Crystal, Symmetry, Theory, Result
La2Zn3Ge, Pmm2, HSE06 hybrid DFT, computed band-gap energy 0.00 eV
monoclinic BiGaS, C2/m, r²SCAN+D3(BJ), highest Gamma-point phonon wavenumber of the calculated cell 308.9 cm-1